DFT results

## Cl6SnZn in #148, +3% (0001) biaxial strain, out-of-plane dimension fixed
r2SCAN results
ΔE vs. the undeformed cell: 6.204 meV per atom
direction-averaged in-plane stress σip (positive for tension): 1.562 GPa

## Fe14CoCd in Cmmm, +2.4% biaxial strain in the (001) plane
PET-OMat-S (machine-learned potential) results
ΔE vs. the undeformed cell: 11.40 meV per atom
direction-averaged in-plane stress σip (positive for tension): 6.034 GPa

## Ce2O2Cl5 in Cmmm, -1.5% biaxial strain in the (010) plane
MS0 results
ΔE vs. the undeformed cell: 5.948 meV per atom
direction-averaged in-plane stress σip (positive for tension): -2.320 GPa

## Co2PtNi in P4/mmm, -2.4% biaxial strain in the (001) plane
EAM (force field) results
ΔE vs. the undeformed cell: 7.358 meV per atom
direction-averaged in-plane stress σip (positive for tension): -4.513 GPa

## AlRhRuTi in #216, biaxial ε∥ = -2.4%, (110) plane
MS0 results
ΔE vs. the undeformed cell: 25.97 meV per atom
direction-averaged in-plane stress σip (positive for tension): -12.77 GPa

## BCuTi in #164, biaxial ε∥ = -3%, (0001) plane
PET-MAD-S 1.6 (machine-learned potential) results
ΔE vs. the undeformed cell: 20.02 meV per atom
direction-averaged in-plane stress σip (positive for tension): -9.500 GPa

## MoSnV2 in #40, +1.5% (010) biaxial strain, out-of-plane dimension fixed
PBEsol results
ΔE vs. the undeformed cell: 8.897 meV per atom
direction-averaged in-plane stress σip (positive for tension): 6.231 GPa

## Bi2Se in #164, shear strain of +2.25% between the [11-20] and [1-100] directions
vdW-DF3-opt1 results
remark: doubtful: the k-mesh, or the interpolation on it, may be too coarse
ΔE vs. the undeformed cell: 1.256 meV per atom
shear stress component: 0.499 GPa

## Ir7Ni2Rh in #156, uniaxial [0001] strain of +3%
PBEsol results
ΔE vs. the undeformed cell: 14.56 meV per atom
uniaxial stress (tension positive): 11.51 GPa

## Cu5Ta in #189, uniaxial [0001] strain of +1%
ADP (force field) results
remark: doubtful: it relaxed to a cell whose proportions differ from the given one's by over 8%
ΔE vs. the undeformed cell: 0.565 meV per atom
uniaxial stress (tension positive): 1.193 GPa

## D019 Ni3Sn, [11-20] axis strained by +3%, remaining dimensions unchanged
PET-MAD-S 1.6 (machine-learned potential) results
ΔE vs. the undeformed cell: 8.157 meV per atom
uniaxial stress (tension positive): 6.622 GPa

## Cu3La2O6Y in #12, biaxial ε∥ = +3%, (001) plane
PBEsol results
ΔE vs. the undeformed cell: 9.819 meV per atom
direction-averaged in-plane stress σip (positive for tension): 3.285 GPa